Computed values

compound	symmetry	case	method	enthalpy of formation [eV per atom]	experiment
CuPtSc	Pnma	-	r2SCAN meta-GGA	-0.83	-
Zn2Au4Sc3	Amm2	-	r2SCAN meta-GGA	-0.71	-
AlBiO3	Cm	-	r2SCAN+rVV10	-2.34	-
KSi2BS6	C2	-	r2SCAN meta-GGA	-0.77	-
CeCo2As2	I4/mmm	-	r2SCAN meta-GGA	-0.74	-
Pb3Pd9Li8	R-3m	-	GGA-PBE	-0.35	-
TlNaS3	Cmc2_1	spin-unpolarized	r2SCAN+rVV10	-0.53	-
CsTlAu2Br6	I-4m2	-	HSEsol	-0.71	-
Mn2Rb2HCl5	P4/mmm	-	r2SCAN+U	-1.64	-
Mn3SiC	Cmcm	-	r2SCAN meta-GGA	-0.23	-
GaZn2AgTe4	Pmn2_1	-	r2SCAN meta-GGA	-0.45	-
BeCO3	P6_3/m	-	r2SCAN+rVV10	-1.95	BeCO3 (phase not stated): formation enthalpy = -1025.1 kJ/mol (298.15 K)
Sn5Ni2Na5As6	P3m1	-	r2SCAN meta-GGA	-0.36	-
Mn3O6H2	C2	-	r2SCAN+U	-1.72	-
NbRb3Se2S2	Fmm2	-	r2SCAN+rVV10	-1.37	-
FeO	Cccm	-	r2SCAN+U	-1.36	FeO (Fm-3m): formation enthalpy = -272 kJ/mol, or -1.41 eV/atom
SbPO2F4	C2	-	r2SCAN+D4	-2.48	-
CoBiO3	Pbcm	-	r2SCAN+U	-1.26	-
ZnIr4KP4	I-4m2	-	r2SCAN meta-GGA	-0.53	-
SnLi5	Immm	-	r2SCAN meta-GGA	-0.33	-
CoRbBr3	R-3c	-	r2SCAN+rVV10	-1.16	-
shandite (Pb2Ni3S2)	-	-	r2SCAN+rVV10	-0.39	-
MnGeO3 ilmenite	-	-	r2SCAN+rVV10	-1.95	-
CsLiCd3Te4	C222	-	r2SCAN+rVV10	-0.78	-